First-principles data

BaCd2Pb3S6 (#12) / GGA-PBEsol / K0 59 GPa
Ti2Cr (#63), at 2 GPa / r2SCAN meta-GGA / largest Ti–ligand distance in the first coordination shell 3.056 Å / ΔV/V -1.393 %
Ti2TaW5 (#12) / SevenNet-l3i5 (machine-learned potential) / ΔHf -0.1 eV per atom
K4GaI5 (I4) / MACE-MPA-0 (machine-learned potential) / arithmetic mean of the Voigt and Reuss shear moduli 5.71 GPa / VRH Young's modulus 14.61 GPa / single-crystal elastic constant C11 22.51 GPa / single-crystal elastic constant C12 6.54 GPa / single-crystal elastic constant C13 4.79 GPa / single-crystal elastic constant C33 21.66 GPa
CaTiZnGa (F-43m) / DFT-LDA / magnetic moment 0.0 μB per atom
Sc3VO4Br4 (#42), at 3 GPa / HSE06+D3(BJ) (remark: without LO-TO splitting) / highest Γ-point phonon frequency 702 cm⁻¹
Ta2CoAl3 (#166), +1% uniaxial strain along [11-20] / TM / cell volume per atom 14 Å3/atom
GaAl2Sb3 (Imm2) / r2SCAN meta-GGA / calculated E_gap 1.1 eV